DFT results

## Ag2Cu3 (space group P4/m)
r²SCAN results
G-modulus: 35 GPa
Young's modulus E: 97 GPa

## Ca2ZrSi4O12 (space group P21/m)
r²SCAN results
atomic volume: 13.5 Å3/atom

## CSn3Zr5 (space group P6_3/mcm), (10-10) facet
r²SCAN results
surface energy σ: 1.43 J/m2

## Ge2La2Pd5 (space group P4/mmm)
r²SCAN results
atomic volume: 19.1 Å3/atom

## GeV5 (space group Cmmm)
GGA-PBEsol results
bulk modulus B0: 198 GPa

## NO16P3Sb4 (space group Cm), (021) facet
r²SCAN+rVV10 results
remark: perhaps lowered by a distortion
surface energy σ: 0.54 J/m2

## Pb3(AsO4)2 (lead orthoarsenate) (space group P2_1/c), (100) facet
r²SCAN results
IP: 5.78 eV

## BaMgSi (space group P4/nmm)
r²SCAN results
net magnetic moment μ: 0.00 μ_B/atom